Computed values

pristine m-ZrO2(001), ordered monolayer of the sulfonic acid C12H26O3S (R-SO3H → RSO3* + H*, R = dodecyl, H* on a surface anion), 2.48 molecules per nm², 2 per cell by rev-vdW-DF2 (remark: this kind of calculation missed its lab check; such changes were mostly too negative; the surface may rebuild to a lower form; includes a rearrangement of the surface) → change in work function after coating, taken as the vacuum-level step with band bending neglected -1.05 eV
interstitial fluorine at the (11-21) twin boundary in TaN (WC structure type), one solute atom per 0.66 nm² by PBEsol (remark: not checked against measurements) → E_seg at the most stable site, relative to a bulk TaN interstitial site (negative = bound) -1.32 eV
reaction HF* → F* + H* on Ru/Si-terminated CsCl-type RuSi(110) precovered with 10.3 F per nm², 0.97 nm² cell by optB88-vdW//rev-vdW-DF2 (remark: the same calculation in rev-vdW-DF2 missed its lab check on clean surfaces' barriers; the layer has a lower arrangement that the search missed; the barrier may be too high, as the path starts above the reactants' lowest state; the surface itself rearranges; counts from the reactant's rearranged layer; the top may be too high, as its layer is in a higher form than the reactant's; the search may have missed a lower arrangement of the layer; may include a further rebuilding of the surface; the layer is metastable; a lower path, on which other bonds change too, may exist; it binds differently on the clean surface) → transition-state destabilisation relative to the clean surface, both energies referenced to the gas (positive = less stable) 0.69 eV
initially bare α-Al2O3(1-102), after replacing 12.3 O per nm² by S, 1.22 nm² cell by HSE06//r2SCAN+rVV10 (remark: a rebuilt layer, which a real surface needn't reach) → E_vac(modified) − E_vac(unmodified), each relative to the potential deep in the slab 2.03 eV
reaction AlH(CH3)2* → AlH(CH3)* + CH3* on Al-terminated γ-TiAl(110) precovered with 17.5 Al per nm², 1.37 nm² cell by harmonic transition-state theory on RPBE//rev-vdW-DF2 (remark: an adsorbed state may be short-lived; the barrier may be far too high, as the top wasn't joined to the reactant; no saddle, as the path falls straight to the products) → log10 k_fwd (s⁻¹) at 200 °C 6.7, log10 k_fwd (s⁻¹) at 300 °C 7.7, log10 k_fwd (s⁻¹) at 400 °C 8.4
amorphous indium gallium zinc oxide with an atomic ratio of In:Ga:Zn = 3:2:1, O atom (bonded to 2 Ga and 1 Zn; 3.62 Å from the defect) at interstitial H (charge -1; as a hydroxyl; nearest metals Ga at 2.3 Å, Ga at 2.6 Å, Zn at 2.6 Å, Ga at 2.7 Å and In at 2.9 Å) by LAK on r2SCAN geometries (remark: such values missed their lab check; a learned potential made the glass; it may ionize in a larger cell; metals trap two of the electrons, and in HSE06 such forms are almost never as stable as charge +1) → ¹⁷O NMR quadrupolar coupling parameter C_Q 4.90 MHz
amorphous In-Ga-Zn oxide (In:Ga:Zn = 4:1:1), O atom (bonded to 4 In; 2.47 Å from the defect) at interstitial H (charge -1; as H on metal; nearest metals Ga at 1.6 Å, In at 2.8 Å, In at 3.1 Å, In at 3.3 Å and Ga at 3.3 Å) by LAK on r2SCAN geometries (remark: such values missed their lab check; a learned potential made the glass; usually not the lowest form at this charge) → ¹⁷O NMR quadrupolar coupling parameter C_Q 2.84 MHz
Si0.5Ge0.5(100)-(2×1), with one H on each dimer atom, then modified (added O: 3.3 per nm²), recoil ejection of O from the surface, kick along the outward normal to the O atom, which has 2 O-Si bonds to the surface and lies 1.36 Å below the highest atom, 1.22 nm² cell at 0 K by r2SCAN molecular dynamics (remark: not checked against measurements; from the kinematics of one elastic head-on hit from behind, so not a sputtering threshold) → minimum incident He ion energy to reach the recoil threshold 18.8 eV, minimum incident Ne ion energy to reach the recoil threshold 12.2 eV, minimum incident Ar ion energy to reach the recoil threshold 14.7 eV, minimum incident Kr ion energy to reach the recoil threshold 22.3 eV, minimum incident Xe ion energy to reach the recoil threshold 31.1 eV, threshold electron energy for knock-on ejection 81.3 keV